Simulation summary

r2SCAN+U gives Sr4Fe3WO12 (P4/mmm, no. 123) a theoretical density of 6.13 g/cm³.